1. TaN (Fm-3m), free-standing 0.74 nm diameter [100] nanowire, 18 atoms per repeat, as Ta9N9: RPBE on rescaled r²SCAN geometries (remark: this method missed its lab check on elements' work functions) work function 3.42 eV